We ran HSE06@PBE on defect chalcopyrite Ga2HgSe4 (#82) and found that its calculated lowest direct band-gap energy E_dir is 1.790 eV. Experiment gives it a smallest direct gap of 1.95 eV (thiogallate, 300 K, optical). When KNaTe (#62) is calculated with PBEsol, the lowest optical-branch frequency at the BZ center (negative for an imaginary mode) is 53.40 1/cm, the orientationally averaged electronic relative permittivity εr,∞ is 4.523 and the directionally averaged long-wavelength refractive index is 2.127. When Co2IrNb (#123) is calculated with LDA, the average DOS within approximately ±0.2 eV of the Fermi level is 0.824 states/eV per atom and the Fermi velocity averaged over the Fermi surface is 3.274 10⁵ m/s. We ran PBE on InN3Sc2 (#71) (under uniaxial strain of -1% in the [010] direction) and found that its first-shell In bond distance (max.) is 2.366 Å and its average Poisson strain is 0.291 %.